When a neutral titanium-on-ruthenium antisite defect in Heusler TiRu2Al (Fm-3m) (32-atom simulation cell, with respect to the elemental phases) is calculated with LDA, the formation energy is 0.59 eV.
As measured, Ru (P63/mmc) has a band gap of 0 eV (hexagonal, a metal, no gap). When hcp Ru (P63/mmc) is calculated with LDA (VWN), the computed band gap is 0.00 eV.
When Mo2S3Se (Cm) is calculated with PBE+D3(BJ), the formation energy is -0.93 eV/atom.
When the (110) face of InGa2As3 (indium gallium arsenide) (Cmc2_1) (8.0 Å thick film) is calculated with PBE, the ionization energy is 5.10 eV.
When a neutral interstitial hydrogen atom in wurtzite GaN (P6_3mc) (36-atom supercell, Ga-rich conditions) is calculated with PBEsol, the formation energy is 2.87 eV.
We ran rVV10 on a phosphorus substitutional (site 1 of 2) in graphite (C) (P6_3/mmc) (1 out of 48) and found that its lattice constant a is 2.488 Å, its lattice constant c is 6.863 Å, its mean distance from the doped site to its 3 nearest neighbours is 1.693 Å and its change in volume per atom is 3.821 %.
We ran rev-vdW-DF2+U on CdZnSeTe(11-20) surface (R3m) (8.6 Å thick film) (remark: doubtful: it includes the strain energy of another functional's geometry) and found that its surface energy is 0.40 J/m2.
We ran LDA on a (100) film of HfWNi4 (about 8 Å thick ({001} on the underlying tetragonal axes)) and found that its work function is 4.61 eV.